At the r²SCAN level, ordered Sc2Zn3Si0.5Ge0.5 (space group Fmm2) (remark: doubtful: the cell and its end members may not have kept one structure) shows an enthalpy of mixing ΔH_mix from the Fmmm end members Sc2Zn3Si and Sc2Zn3Ge of 0.011 meV per atom.